First-principles data

HSE06 gives BaPdGe3 (I4mm, tetragonal) (under 2 GPa) a theoretical VBM–CBM gap of 0.00 eV.
PET-OMat-S+D3(BJ) (machine-learned potential) gives sodium zinc arsenate (NaZnAsO4) (I-4, tetragonal) (remark: without LO-TO splitting) a top zone-centre optical mode of 791 1/cm.
rVV10 gives LiSbS2 (Pnma, orthorhombic) a lowest optical phonon frequency at Γ (imaginary shown as negative) of 18.46 1/cm.
MACE-MPA-0 (machine-learned potential) predicts that magnesium pyrovanadate (Mg2V2O7) (P-1, triclinic) (+1.6% strain along [100], no Poisson relaxation) has an elastic strain energy of 1.431 meV atom⁻¹ and a uniaxial stress (tension positive) of 2.246 GPa.